DFT results

transition-state theory on optB88-vdW//r²SCAN+rVV10 run on clean Pt(111) surface, HfCl4 adsorbed on a full inhibitor layer of butanethiol (bound by BuSH → C4H9S* + ½ H2; 5.4 per nm²), less one molecule per cell,, surface cell area 1.67 nm², p = 10 Pa (remark: not checked against measurements; with estimated vibrations) finished: log10 of the equilibrium fractional coverage by the intact molecule at 250 °C, ignoring reactions = -8.2
r²SCAN+rVV10//rev-vdW-DF2 run on CH3NHCH2CH2 adsorbed on Ni/Si-terminated NiSi(111) (remark: the same calculation in rev-vdW-DF2 missed its lab check) finished: formation energy referenced to gas-phase CH4, NH3 and H2 = 1.05 eV
B2GP-PLYP-D3(BJ)//ωB97X-D3(BJ) run on gaseous Ir(CO)⁻, singlet, anion of: carbonyliridium finished: E(triplet) − E(singlet) = 0.80 eV
binary-encounter-Bethe (BEB) theory on Hartree-Fock orbitals with an ωB97M-V threshold run on gaseous Si(NH2)(NMe2), name: amido(dimethylamido)silicon (remark: not checked against measurements) finished: maximum total EI cross section = 13.5 Å², electron energy at the ionization cross section maximum = 72 eV
ωB97M-V//r²SCAN+rVV10 run on methylated amorphous SiO2 with 2.8 Si-CH3/nm² and 1.4 OH/nm² (model of SiOCH), reaction C4H10O3P* + H2O → BuPO3H2 + OH* at a full inhibitor layer of butylphosphonic acid (bound by BuPO3H2 + OH* → PC4H10O3* + H2O; 0.7 per nm²), simulation cell cross-section 1.45 nm² (remark: r2SCAN+rVV10 missed its lab check on layers' densities and losses; one patch of a glass that a learned potential made; the products lie above the transition state; the saddle covers only an earlier part of the step; the slab may have a lower form) finished: ΔE‡ (from the adsorbed state) = 0.63 eV, ETS − E(separated reactants) = 0.18 eV
CCSD(T)//ωB97X-D3(BJ) run on dissociative electron ionisation of an isolated CF2=CH molecule into H⁺, neutral CF2C and 2 outgoing electrons, parent molecule: 2,2-difluorovinyl radical (remark: not checked against measurements) finished: thermochemical threshold Eth(0 K) = 17.89 eV
DD-PBE0 run on O_i in amorphous InGaZnO4 with a low mass density of 5.24 g/cm³, at a site where it rests at charge 0 as a peroxide ion, with O bonded to Ga at 1.87 Å, Zn at 2.11 Å, and O bonded to Ga at 1.91 Å, In at 2.54 Å (remark: a learned potential made the glass; not checked against measurements, and a related check on crystals missed; one site in one model) finished: transition level (0/2−) below Ec = 1.73 eV, transition level (0/2−) above Ev = 1.87 eV
HSE06 + transition-state theory with r²SCAN prefactors run on hydrogen interstitial defect in amorphous In-Ga-Zn oxide of metal composition In:Ga:Zn = 3:2:1, independent structural model 6 with 174 atoms (remark: a learned potential made the glass; the activation energy is too high, to judge by measurements) finished: Ea of defect diffusion in charge state +1, 100–400 °C = 1.22 eV, log10 of the frequency factor D0 for diffusion in cm²/s, charge +1, 100–400 °C = -1.5
HSE06 (relaxed in HSE06) run on O-site N dopant in amorphous InGaZnO (In/Ga/Zn = 2/1/2), O site originally coordinated by Ga (1.82 Å) and three In (2.17, 2.27, 2.31 Å), EF at the CBM, referenced to ½N2 and ½O2 (remark: a learned potential made the glass; not checked against measurements, and a related check on crystals missed; one site in one model) finished: defect formation energy E^f[X^q] for q = 0 = 4.74 eV, defect formation energy E^f[X^q] for q = -1 = 3.42 eV
r²SCAN+rVV10 run on 4H-SiC(000-1), with one F on each top C atom, etch step F2(g) → F (near the surface, with no covalent bond to it) + F (on its neighbour Si), with the surface's C-Si parted (the first reaction of F2 near the C-Si back bond of (*Si)3CF), 0.98 nm^2 surface supercell (remark: on the hexagonally stacked one of this polytype's two terraces) finished: ΔE_ZPE for the barrier measured from the adsorbed state = -0.03 eV, ZPE correction to the transition-state energy (vs. separated reactants) = -0.01 eV, zero-point energy correction to the pre-reaction adsorption energy = 0.01 eV, change in zero-point energy from the separated reactants to the product = -0.01 eV
DFT (r2SCAN) run on amorphous mixed oxide of indium, gallium and zinc in the atomic proportions 2:1:1, O atom (bonded to 2 In and 1 Ga; 2.91 Å from the defect) at interstitial H (charge -1; as H on metal; nearest metals Zn at 1.7 Å, Zn at 1.7 Å, In at 2.5 Å, Ga at 3.0 Å and Zn at 3.2 Å) (remark: not checked against measurements; a learned potential made the glass; usually not the lowest form at this charge; without the cell's charged background, about 0.2 eV higher per unit of positive charge; with the core hole its sign may differ) finished: initial-state O 1s core-level shift (CLS) from the mean O binding energy in the defect-free film = -0.02 eV, initial-state ΔBE(O 1s) vs. the same atom without the defect = -0.11 eV
CCSD(T)//ωB97X-D3(BJ) run on the gas-phase dissociative ionization e⁻ + RuF2(OH) → RuF(OH)⁺ + F + 2 e⁻ (remark: not checked against measurements; a ground state's spin is unsure) finished: thermochemical threshold Eth(0 K) = 13.05 eV
DFT-PBEsol run on single gold adatom at an A-type step, with its square microfacet, on Al(111) (remark: the same calculation in r2SCAN+rVV10 missed its lab check on metal adatoms) finished: Ead at the lower side of the step edge (isolated-atom reference, negative = stable) = -4.572 eV
RPBE + defect scattering theory run on NbSi2 (P6222), off-center B on Nb's site (remark: not checked against measurements) finished: orientationally averaged specific residual resistivity (dilute limit) = 62.6 μΩ cm per at.%
ωB97X-D3(BJ) run on gaseous MoCl3, name: molybdenum trichloride finished: r(Mo-Cl) (center to ligand) = 2.236 angstrom, angle between two Mo–Cl bonds = 120 °
r²SCAN on r²SCAN+rVV10 geometries run on (0001) face of ruthenium with 25% of its hcp hollows filled by oxygen in a 2×2 superstructure, intact adsorbed HfCl4, 0.99 nm⁻² coverage finished: Φ_(surface+adsorbate) = 5.43 eV
PBE0-D3(BJ) run on gaseous InH3(NH3) finished: In-H bond distance, center to ligand = 1.737 angstrom, In-N bond distance, center to ligand = 2.393 angstrom, intrinsic atomic orbital charge on the central In = 0.41 e, central-atom In charge from Bader charge analysis = 1.12 e
scalar-relativistic CCSD(T) run on single gas-phase pair of neutral C and Ge atoms, lowest electronic state found, relative to the separated-atom limit (remark: not checked against measurements) finished: interaction energy at a separation of 0.9 Å = 47.25 eV, interaction energy at a separation of 1 Å = 28.37 eV, interaction energy at a separation of 1.1 Å = 16.00 eV, interaction energy at a separation of 1.2 Å = 7.928 eV, interaction energy at a separation of 1.3 Å = 2.832 eV, interaction energy at a separation of 1.4 Å = -0.229 eV
DFT (r2SCAN) run on S occupying Co sites at the coincidence-lattice interface of CoAl(110) against Si-terminated SiC(111) of the 3C polytype, solute coverage 1 atom per 0.90 nm², 8:11 coincidence cell, 12.4° rotation, SiC strained 3.1% and -3.3% (remark: this method missed its lab check; an idealized interface, with no sites tried inside the SiC; the host has moments that may be an artifact; the interface was relaxed in a higher electronic state) finished: solute-induced change in the work of separation per solute atom in the Rice-Wang model, solute on the CoAl side after fracture (negative = embrittling) = -1.37 eV, solute effect on work of separation, ΔW_sep per unit area, solute on the CoAl cleavage surface = -0.24 J/m²
DFT (r2SCAN) run on GaAs, As-site vacancy (VAs), spin-polarized, total moment 1 μB at charge state 0 and 0 μB at charge state -1 (remark: one charge is never the lowest (negative U); one vibration describes it poorly; from an extrapolated curve; such barriers missed their lab check, and real ones can be far lower) finished: Marcus barrier for electron capture in charge state 0 = 0.00 eV, Eb,p (classical, CC diagram, q = -1 before capture) = 0.03 eV, activation barrier for capture of a hole at charge -1, Marcus model = 0.00 eV
harmonic transition-state theory on optB88-vdW//rev-vdW-DF2 run on surface reaction AlFI2_ads → AlI2_ads + F_ads on CoAl(110), Al/Co termination (remark: the same calculation in rev-vdW-DF2 missed its lab check on barriers; the barrier may be too low, as DFT didn't follow the whole path) finished: reactive sticking coefficient at 300 °C (log10) = 0.0
TASK on r²SCAN geometries run on Si3Ge (space group P-4m2) in which B replaces 1.56% of the Ge atoms (1.9×10²⁰ cm⁻³), chemically ordered alloy, periodic neutral impurities, r2SCAN lattice of the undoped host, spin-orbit coupling neglected (remark: not checked against measurements) finished: number of free holes per dopant atom = 1
HSE06 on r²SCAN geometries run on a-Ga-Zn-O (cation ratio Ga:Zn = 5:1), O atom (bonded to 3 Ga; 3.47 Å from the defect) at an O vacancy (charge +2; the missing O was bonded to 4 Ga; nearest metals Ga at 1.9 Å, Ga at 2.1 Å, Ga at 2.2 Å, Ga at 2.4 Å and Ga at 3.6 Å) (remark: such values missed their lab check; a learned potential made the glass) finished: ¹⁷O quadrupolar coupling constant C_Q = 5.62 MHz
B2GP-PLYP-D3(BJ)//ωB97X-D3(BJ) run on dissociative electron capture by gaseous WH2Cl2 to give WHCl2⁻ and atomic hydrogen (remark: not checked against measurements) finished: thermochemical threshold Eth(0 K) = 1.17 eV